DFT-PBE predicts that an ultrathin sheet of Hf2TaNbSe8 has a formation energy from the elements of -1.0 eV per atom.
MS2 predicts that Mo4S4SeTe3 [P3m1] (remark: doubtful: it includes the strain energy of another functional's geometry) has a formation energy from the elements of -0.6 eV per atom.
SCAN gives Sr2PdAu3Ge4 [C222] (remark: doubtful: it includes the strain energy of another functional's geometry) a formation energy from the elements of -0.7 eV per atom.
r2SCAN+D3(BJ) predicts that CsRbLiInCl6 [F-43m] has a formation energy from the elements of -2.0 eV per atom.
MACE-MPA-0+D3(BJ) (machine-learned potential) gives an ultrathin sheet of Ga6Se3Te2S a formation energy from the elements of -0.5 eV per atom.
DFT (LDA) predicts that NbWReS6 [Cm] (remark: doubtful: it includes the strain energy of another functional's geometry) has a formation energy from the elements of -1.0 eV per atom.
DFT-PBE predicts that Al3AsSb2 [P3m1] (remark: doubtful: it includes the strain energy of another functional's geometry) has a formation energy from the elements of -0.3 eV per atom.
DFT (LDA) gives MgZn5S2Se3Te [Pm] (remark: doubtful: it includes the strain energy of another functional's geometry) a formation energy from the elements of -0.8 eV per atom.
revTPSS predicts that In2PAs [P3m1] (remark: doubtful: it includes the strain energy of another functional's geometry) has a formation energy from the elements of -0.2 eV per atom.
r2SCAN+rVV10 gives YAuMg [P-62m] (remark: doubtful: it includes the strain energy of another functional's geometry) a formation energy from the elements of -0.5 eV per atom.
DFT-PBEsol predicts that LaCu2 [P6/mmm] has a formation energy from the elements of -0.2 eV per atom.
DFT-PBE gives MoB4 [Immm] (remark: doubtful: it includes the strain energy of another functional's geometry) a formation energy from the elements of -0.2 eV per atom.